Calculated properties

With r²SCAN+rVV10, we obtain for strontium gallium aluminum telluride (SrGaAlTe4) (space group P4/nbm, no. 125) (evaluated at temperature T = 300 K) a lattice thermal conductivity (κl) along [100] of 1.5 W/mK, a lattice contribution to the b-axis thermal conductivity of 1.5 W/mK and a κph ∥ c of 2.6 W/mK.